Crystal & Space group & System & Functional & Remark & Result \\
\hline
PtAu$_{2}$Al & I$\bar{4}$m2, No. 119 & - & DFT-PBEsol & without LO-TO splitting & highest Γ-point phonon frequency 187 cm-1 \\
Ba$_{2}$SnNbO$_{6}$ & Fm$\bar{3}$m, No. 225 & constrained to the Ba$_{2}$SnBiO$_{6}$ lattice & DFT-HSE06 & - & calculated energy band gap 0.00 eV \\